Computed values

| Compound | Space group | System | Functional | Remark | Result |
|---|---|---|---|---|---|
| Si4O5N2 on Si(001) | - | Si atom (bonded to 4 Si at 2.34 to 2.37 Å; 2.6 Å from the defect's centre; 7.5 Å into the Si from the interface) at interstitial H (charge -1; 7.9 Å into the Si from the interface) in a stack | HSE06 | one small model of the interface | net charge on Si from ground-state IAO population analysis -0.02 e |
| one Y atom on a substrate-free 1T-PtSe2 single layer with an isolated Se vacancy in the upper atomic plane of Se | - | - | r2SCAN+rVV10 | this method missed its lab check; a lower state that displaces an atom of the sheet isn't counted | binding energy at the most stable site, relative to the free atom (positive = bound) 6.75 eV; lowest-energy-site energy with respect to bulk yttrium -2.42 eV; lowest-energy-site energy with respect to an adatom on the pristine monolayer -2.17 eV |
| F/a-Al2O3 at 7.2 F atoms nm⁻² | - | surface O atom (bonded to 3 Al; 2.1 Å below the surface's top heavy atom; one of 7 alike) | r2SCAN on r2SCAN+rVV10 geometries | one small patch, and a learned potential made the glass; the surface is metastable, as it has a lower form | Bader effective charge of oxygen in the ground state -1.65 e; Bader charge of O with the core hole (hole charge included) -0.92 e; peak-to-peak variation of the initial-state oxygen 1s shift among like atoms 1.24 eV |
| aqueous cleavage of the Si-O bond of Si(OH)-O at a corner of the prism Si6O9, on the edge between its two triangles, whose other corners bear H (a cluster model of SiO2) by acid hydrolysis with H3O⁺ | - | 3 additional explicit waters, etchant concentration 1 mol/L, associative mechanism, alternative to the lowest-energy path located | PBE0-D3(BJ)/SMD//B3LYP-D4 | this method missed its lab check; probably too high, as the hydronium must stay beside the bond | activation free energy at 25 °C (largest rise from the reactants or any earlier minimum) 107.7 kJ/mol |
| polar orthorhombic (Pca21) Hf0.5Zr0.5O2 with Al on 6.25% of the cation sites and compensating vacancies on 1.56% of the O sites | - | clamped to the polar phase's (001) plane at +3% biaxial strain, in its own lowest orientation, one quasi-random Hf15Zr15Al2O63 cell | r2SCAN+rVV10 | - | mean Bader net atomic charge on aluminum 2.59 e; mean Bader net atomic charge on hafnium 2.73 e; mean Bader net atomic charge on zirconium 2.69 e; mean Bader net atomic charge on oxygen -1.37 e |
| BCl3 adsorbate on the clean (0001) surface of cobalt | - | molecular adsorption, coverage 1.19 nm⁻² | vdW-DF2 | at best metastable, as a reacted form is lower in r2SCAN+rVV10 | shortest interfacial Cl-Co bond, adsorbate Cl to substrate Co 2.53 angstrom |
| amorphous 2:1:1 indium-gallium-zinc oxide | - | O atom (bonded to 1 In, 1 Ga and 1 Zn; 2.93 Å from the defect) at interstitial H (charge -1; as H on metal; nearest metals Ga at 1.7 Å, Ga at 1.7 Å, Ga at 2.8 Å, Ga at 3.1 Å and Zn at 3.3 Å) | r2SCAN | such values missed their lab check; a learned potential made the glass; usually not the lowest form at this charge | ¹⁷O C_Q 5.10 MHz; asymmetry η_Q of the quadrupole coupling tensor 0.32 |
| the gas-phase dissociative ionization e⁻ + SnMeI3 → SnI3 + CH3⁺ + 2 e⁻ | - | - | r2SCAN-D4//ωB97X-D3(BJ) | not checked against measurements | E_th (thermochemical, 0 K) 12.46 eV |
| amorphous InGaZnO4 | - | O atom (bonded to 2 In, 1 Ga and 1 Zn at 1.85 to 2.30 Å), defect-free, quenched sample 3 | HSE06 on r2SCAN geometries | such values missed their lab check; a learned potential made the glass | ¹⁷O C_Q -2.07 MHz |
| oxygen vacancy near the interface of germanium (001) with GeO2 | - | 4.9 Å deep in the a-GeO2 layer measured from interface 2, bonded to 2 Ge | HSE06 | one site in one model | net magnetic moment (spin only) in charge state -2 0.00 Bohr magnetons; shortest Ge-Ge distance across the vacancy in charge state -2 4.39 angstrom |
| short-circuited Pd(111)/ZrO2(001)/Pd(111) capacitor with a polar Pca2_1 film | - | monodomain ferroelectric 8 cation layers thick, fcc Pd strained to be commensurate with it, sharp interfaces, zero of polarization at cubic fluorite | r2SCAN+rVV10 | not checked against measurements; the electrode is strained by up to 5.9% | ratio of the out-of-plane polarization in the middle of the film to that of the bulk 112 % |
| initially bare (10-10) surface of wurtzite ZnO, with 3.0 nm⁻² O each replaced by 2 F | - | simulation cell with a 1.34 nm² cross-section parallel to the surface | r2SCAN+rVV10 | from a provisional projection | mean ICOHP per F-Zn bond, added F with 3 Zn neighbors -1.20 eV; ICOBI bond index of the F–Zn bonds, averaged over added F with Zn coordination number 3 0.12 |
| SiH4 adsorbed on α-cristobalite SiO2(101) with 4.9 NH2 per nm² | - | coverage 0.61 per nm², intact | r2SCAN+rVV10 | the surface is metastable, as it has a lower form | energy cost of deforming the surface to its adsorbed geometry 0.04 eV; distortion energy of the adsorbate, E_dist,ads 0.01 eV; interaction energy of the strained adsorbate and surface in the distortion/interaction analysis -0.28 eV; E_ads,nl (nonlocal dispersion part of the adsorption energy) -0.14 eV; adsorption ΔZPE 0.04 eV; highest harmonic vibrational frequency of the adsorbate 2273 1/cm |
| amorphous 5:1:6 indium-gallium-zinc oxide | - | O atom (bonded to 3 In and 1 Zn; 2.61 Å from the defect) at an O vacancy holding one H (charge +1; as H on metal; the missing O was bonded to 2 In and 2 Zn; nearest metals Zn at 2.0 Å, In at 2.3 Å, Zn at 2.4 Å, In at 2.5 Å and Zn at 2.9 Å) | r2SCAN | not checked against measurements; a learned potential made the glass; without the cell's charged background, about 0.2 eV higher per unit of positive charge; with the core hole its sign may differ | initial-state O 1s core-level shift (CLS) from the mean O binding energy in the defect-free film 0.13 eV; O 1s BE shift (initial state only, same atom, defective minus pristine) 0.12 eV |
| Y-doped wurtzite GaN with Y on 16.7% of cation sites | - | (0001) film with ε_xx = ε_yy = +2% in the film plane, one Ga40Y8N48 SQS supercell, all dipoles reversed together via the layered hexagonal structure | r2SCAN | not checked against measurements | ΔE_sw (switching barrier) 361.8 meV per formula unit; energy of the switched state relative to the initial state, with the dopant sites unchanged 0.9 meV per formula unit |
| the reaction Ru(cymene)(tmm)* → Ru(cymene)* + tmm* on Ru(0001) precovered with 10.1 H per nm² | - | 1.59 nm² cell, cymene: p-cymene, tmm: trimethylenemethane | harmonic transition-state theory on r2SCAN+rVV10//rev-vdW-DF2 | the same calculation in rev-vdW-DF2 missed its lab check on clean surfaces' barriers; the search may have missed a lower arrangement of the layer; the path may rise further; any barrier to entering the layer is left out; only an estimate, as no saddle converged; may be too fast, as any rise to the separated fragments isn't counted | log10 of the reactive uptake coefficient at 300 °C, excluding site blocking by the layer 0.0 |
| gas-phase reaction [Zr(OiPr)4]2 → 2 Zr(OiPr)4 | - | - | a collision-limit estimate on r2SCAN-D4//PBE0-D3(BJ) | not checked against measurements | log10 of the upper limit to the high-pressure-limit rate constant (s⁻¹) at 200 °C 7.9; log10 of the upper limit to the high-pressure-limit rate constant (s⁻¹) at 300 °C 10.7; log10 of the upper limit to the high-pressure-limit rate constant (s⁻¹) at 400 °C 12.7 |
| solid W(C11H11)(allyl)(CO)2 (C11H11 has SMILES Cc1ccc(C)[c-]2cccc12) | - | molecular crystal, space group P21/c, 4 formula units per primitive cell, hypothetical packing copied from the Mo analogue | rev-vdW-DF2 | this method missed its lab check on differences between like compounds; this functional's sublimation energies depend on the pseudopotentials | sublimation energy at 0 K without ZPE 122.8 kJ/mol; molar enthalpy of sublimation at T = 298 K, taken as the electronic sublimation energy minus 2RT 117.9 kJ/mol; cohesive energy of the crystal relative to unrelaxed molecules 125.6 kJ/mol; intramolecular energy change on going from the crystal conformation to the relaxed gas-phase conformation -2.7 kJ/mol |
| Mo(110) (clean surface) | - | Mo(CO)6 adsorbed on a full inhibitor layer of butylphosphonic acid (bound by BuPO3H2 → PC4H10O3* + ½ H2; 5.9 per nm²), cell footprint 1.54 nm² | optB88-vdW//r2SCAN+rVV10 | not checked against measurements; its electronic state is in doubt | adsorption energy for molecular (undissociated) adsorption, negative if favourable -0.46 eV |
| Ti-substituted Pca2₁ HfO2, 12.5% of cation sites | - | zero stress, one Hf28Ti4O64 special quasirandom structure (SQS) | r2SCAN+rVV10 | - | cell volume normalized per cation site 32.54 Å3; mean polar displacement of the anions from their fluorite sites 0.281 angstrom |
| aqueous equilibrium [Ti(H2O)7]⁴⁺ + F⁻ ⇌ [TiF(H2O)5]³⁺ + 2 H2O | - | - | PBE0-D3(BJ)/SMD//B3LYP-D4 with no outer waters | the same calculation in ωB97M-V/SMD missed its lab check; the method's mean absolute error on like measurements is 8.8 log units | log10 K_assoc at T = 25 °C 37.5 |
| CH2NH* → CH2N* + H* on the Ni/Si-terminated NiSi(010) surface (lattice parameters b < a < c) | - | - | harmonic transition-state theory on rev-vdW-DF2 | this method missed its lab check on barriers | lg(k_fwd/s⁻¹) at 200 °C -2.9; lg(k_fwd/s⁻¹) at 300 °C -0.1; lg(k_fwd/s⁻¹) at 400 °C 1.9; log10 of the reverse rate constant in s⁻¹ at 300 °C, per site at unit coverages 3.2; log10 of the probability of reaction per surface impingement from the gas at 300 °C 0.0 |
| the reaction 2 MoOCl4(g) + 7/6 Si3H8(g) → MoSi2(s) + MoO2Cl2(g) + 3/2 SiCl4(g) + 14/3 H2(g) | - | - | rev-vdW-DF2 | this method missed its lab check, putting depositions too far uphill | reaction energy (electronic) -5.65 eV; reaction Gibbs energy at 200 °C with all gaseous species at partial pressures of 1 bar -7.61 eV; reaction Gibbs energy at 300 °C with all gaseous species at partial pressures of 1 bar -7.98 eV; reaction Gibbs energy at 400 °C with all gaseous species at partial pressures of 1 bar -8.35 eV |
| zirconium disilicide | Cmcm, No. 63 | Ni at the Si position, Wyckoff 4c site of Si, shortest interatomic distance 2.39 Å (to Si) | r2SCAN | not checked against measurements | formation energy above that of the most favorable Ni site, at the Zr-rich extreme where the formation energy of a native defect falls to zero 0.00 eV; formation energy above that of the most favorable Ni site, at the Si-rich extreme where the formation energy of a native defect falls to zero 1.34 eV; formation energy relative to the most stable Ni site, at the midpoint of the chemical potential range 0.00 eV |